Computed values

compound & symmetry & system & functional & remark & result \\
\hline
Ti2AlC & P63/mmc & Hf migration by the vacancy mechanism, on Al's site, paired with a vacancy of Al & RPBE on r²SCAN geometries & the same calculation in r2SCAN missed its lab check; an upper bound & activation energy of diffusion at a fixed vacancy concentration 0.94 eV \\
α-cristobalite SiO2(101) with 4.9 single silanols per nm² & - & reaction O-Ti(C5H5)(NMe2)2* + NH3 → O-Ti(C5H5)(NH2)(NMe2)* + HNMe2 (co-reactant's ligand exchange; following O-H* + TiCp(NMe2)3 → O-Ti(C5H5)(NMe2)2* + HNMe2; the grafted Ti is bonded to one O of the surface), 1.63 nm² cell & transition-state theory on HSE06-D3(BJ)//r²SCAN+rVV10 & r2SCAN+rVV10 missed its lab check on barriers; a higher saddle may lie on the way & log10 of the rate of crossing the barrier in s⁻¹ (from the gas at 1 Torr, per free site, 100 °C) -4.1; log10 of the rate of crossing the barrier in s⁻¹ (from the gas at 1 Torr, per free site, 200 °C) -3.0; log10 of the rate of crossing the barrier in s⁻¹ (from the gas at 1 Torr, per free site, 300 °C) -2.3; log10 of the rate of crossing the barrier in s⁻¹ (from the gas at 1 Torr, per free site, 400 °C) -1.7; log10 of the rate constant of crossing the barrier in s⁻¹ (from the adsorbed state, 100 °C) -2.9; log10 of the rate constant of crossing the barrier in s⁻¹ (from the adsorbed state, 200 °C) 0.1 \\
substitutional zinc (Zn_Hf) near the interface in an amorphous HfO2-on-In3GaZn2O8 stack, both layers amorphous & - & site in the amorphous In3GaZn2O8 film, 0.1 Å off interface 1, CN = 6 (O) & r²SCAN & one site in one model; a metastable level in HSE06; the glass itself may hold the carrier; the same calculation in HSE06 missed its lab check & transition level above valence band of amorphous In3GaZn2O8 (-1/-2) 0.31 eV \\
amorphous In-Zn-O with In:Zn = 5:1 & - & O atom (bonded to 3 In and 1 Zn; 2.65 Å from the defect) at an O vacancy with one H 4.1 Å away (charge +1; as H on metal; the missing O was bonded to 4 In; the metals nearest to the vacant site are In at 2.2 Å, In at 2.3 Å, In at 2.5 Å, In at 2.7 Å and Zn at 2.9 Å) & LAK on r²SCAN geometries & such values missed their lab check; a learned potential made the glass & quadrupole coupling C_Q of ¹⁷O -1.75 MHz \\
interstitial H near the Ge(111)/GeO2 interface & - & 2.9 Å into the Ge from interface 1, bonded to 1 Ge at charge +1, bonded to 1 Ge at charge -1 & HSE06 & one site in one model; its depth differs with its charge & net spin moment (charge state +1) 0.00 μB; length of the H atom's shortest bond, to Ge (charge state +1) 1.565 Å; intrinsic atomic orbital (IAO) charge of the H atom (charge state +1) -0.10 e \\
gaseous CoCl2(OMe2) & - & name: dichloro(dimethyl ether)cobalt & G0W0@ωB97X-D3(BJ)//ωB97X-D3(BJ) & not checked against measurements & binding energy of occupied level 13 (counted from the highest, with levels of like energy grouped) 12.1 eV; binding energy of occupied level 14 (counted from the highest, with levels of like energy grouped) 12.2 eV; binding energy of occupied level 15 (counted from the highest, with levels of like energy grouped) 13.0 eV; binding energy of occupied level 16 (counted from the highest, with levels of like energy grouped) 13.1 eV; binding energy of occupied level 17 (counted from the highest, with levels of like energy grouped) 13.5 eV; binding energy of occupied level 18 (counted from the highest, with levels of like energy grouped) 14.4 eV \\
B substituting for Si at the metastable form of the coincidence interface of Si-terminated NiSi2(111) with O-terminated α-quartz SiO2(0001) & - & most favorable segregation site, 1 solute per 0.88 nm², supercell with 7:4 surface cells, rotation angle 19.1°, in-plane strains in SiO2 of 2.4% and 2.4% & r²SCAN & an idealized interface, with no sites tried inside the SiO2; the partner has distorted; the clean interface may be only metastable & shortest B-Si distance from the solute 2.07 Å; shortest B-Ni distance from the solute 2.25 Å; Bader charge of the B solute -1.34 e; Voronoi volume of the B solute 12.8 Å³ \\
amorphous InGaZnO_x (In/Ga/Zn molar ratio 2/1/3) & - & Zn atom (bonded to 4 O at 1.92 to 2.10 Å), defect-free, melt-quenched sample 3 & r²SCAN & such values missed their lab check; a learned potential made the glass & quadrupole coupling C_Q of ⁶⁷Zn -24.6 MHz; field-gradient asymmetry η 0.39 \\
amorphous In-Ga-Zn oxide (In:Ga:Zn = 1:2:1) & - & 18 Zn atoms, defect-free, quenched sample 8 & r²SCAN & not checked against measurements; a learned potential made the glass & standard deviation over atoms of the initial-state Zn 1s shift 0.26 eV; lowest initial-state Zn 1s binding-energy shift (relative to their mean) -0.52 eV; highest initial-state Zn 1s binding-energy shift (relative to their mean) 0.43 eV \\
O vacancy near the o-Hf0.5Zr0.5O2(100)/a-Al2O3 interface & - & 0.8 Å into the orthorhombic Hf0.5Zr0.5O2 from interface 1, total charge +1, reaction: H in the O vacancy → the vacancy + H on a nearby anion & r²SCAN & one path at one site in one model; a higher saddle may be missing; the products have a lower arrangement; only H's modes are counted; not checked against measurements & zero-point correction to the forward barrier (with hydrogen) 0.062 eV; zero-point correction to the forward barrier (with deuterium) 0.044 eV; zero-point correction to the reverse barrier (with hydrogen) -0.015 eV; zero-point correction to the reverse barrier (with deuterium) -0.011 eV; zero-point correction to the reaction energy (with hydrogen) 0.077 eV; zero-point correction to the reaction energy (with deuterium) 0.054 eV \\
single interstitial Mo atom in a-Zn2SiO4 & - & q = 0, cell-to-cell mean & DD-PBE0 on r²SCAN geometries & not checked against measurements; a learned potential made the glass; charge or spin leaves the guest in some cells; an electronic state is unsure; a saddle is unconfirmed; a lower path may be missing & barrier to migrate 10 Å from its lowest site 2.67 eV \\
bare InAs(110) & - & Cl atom (in Cl3Ti; bonded to Ti; one of 3 alike) of the adsorbed product of the step TiCl4 → TiCl3* + Cl*, coverage 0.64 per nm² & PBEsol ΔSCF on r²SCAN+rVV10 geometries & not checked against measurements; the product may have lower forms & core-level Cl 2p3/2 binding-energy shift (relative to Cl bonded to Ti in gaseous TiCl4) -1.91 eV \\